First-principles data

According to PBEsol ΔSCF on r2SCAN+rVV10 geometries, a Si atom (bonded to 3 H and N, and to 2 Mo of the surface) of intact adsorbed SiH3(NEt2) on clean Mo(110) surface (coverage 0.89 × 10¹⁴ cm⁻²) (remark: its lab check passed, but had no case like this; at best metastable, as a reacted form is lower) has a BE(Si 2p3/2) relative to the Fermi edge with single-line experimental calibration of 100.32 eV.
At the PBEsol ΔSCF on r2SCAN+rVV10 geometries level, a surface Si atom (bonded to 2 Si and 4 Ti, and to Se of the adsorbate; level with the adsorbate-free surface's top heavy atom) beside reacted H2Se (split into HSe (on Si and Ti) and H (on Si and Ti)) on bare, unpassivated (001) surface of the C54 polymorph of TiSi<sub>2</sub> (coverage 0.64 × 10¹⁴ cm⁻²) (remark: its lab check passed, but had no case like this; the thin slab distorts; the surface is metastable, as it has a lower form; other products may be lower) shows a BE(Si 2p3/2) relative to the Fermi edge with single-line experimental calibration of 99.73 eV and a Si 2p3/2 binding energy shift relative to the substrate peak of 0.57 eV.
According to r2SCAN ΔSCF on r2SCAN+rVV10 geometries, a Si atom (bonded to N and 3 C) of intact adsorbed SiMe3(NMe2) on clean GaN(10-10) surface (coverage 1.01 × 10¹⁴ cm⁻²) (remark: its lab check passed, but had no case like this; at best metastable, as a reacted form is lower) has a Si 2p3/2 core ionization energy (relative to the vacuum level of the surface with no adsorbate, calibrated using one experimental peak) of 106.18 eV.
At the r2SCAN ΔSCF on r2SCAN+rVV10 geometries level, a Si atom (in Cl3Si; bonded to 3 Cl, and to As of the surface) of the adsorbed product of the step Si2Cl6 → SiCl3* + SiCl3* (SiCl3 = trichlorosilyl) on clean GaAs(110) surface (coverage 0.74 × 10¹⁴ cm⁻²) (remark: its lab check passed, but had no case like this; the product may have lower forms) shows a Si 2p3/2 core ionization energy (relative to the vacuum level of the surface with no adsorbate, calibrated using one experimental peak) of 107.84 eV.